| Formula | Space group | Functional | Result |
|---|---|---|---|
| AgCrZrS4 | Imma | r2SCAN | density 4.38 g/cm³; energy above competing phases 6 meV/atom; cohesive energy 4.60 eV/atom |
| IrCu3Al4 | P4/mmm | r2SCAN | density 7.80 g/cm³; cohesive energy 4.58 eV/atom; states at Fermi level 0.19 per eV per atom |